LDA run on CaBaSrNSb (Pmmm) finished: ΔH_mix relative to SrCa2NSb (P4/mmm) and SrBa2NSb (P4/mmm) = 38.24 meV per atom